crystal	symmetry	functional	D(E) averaged from about 0.2 eV below to about 0.2 eV above EF [states/eV per atom]
Nb2TaMo6	C2/m	r2SCAN	0.477